Simulation summary

- PtSn₂S₃Se₃ (space group P3m1), under uniaxial strain of -1.2% in the [0001] direction: rVV10 energy relative to the unstrained cell 0.262 meV/atom, uniaxial stress, positive in tension -0.297 GPa
- ordered Ba₀.₅Sr₀.₅ZrO₃ (space group R3): HSE calculated band gap 6.16 eV